PtAl₃ (P-6m2) | PBEsol | compression modulus 113 GPa
HfWN (P3m1) | MACE-MPA-0 (machine-learned potential) | compression modulus 221 GPa
beta-mercury sulfide (F-43m) | PBEsol | compression modulus 60 GPa [experimental value: HgS (phase not stated): bulk modulus = 68.6 GPa]
Au (Fm-3m) | LDA | compression modulus 194 GPa [experimental value: bulk modulus = 166 GPa (fcc)]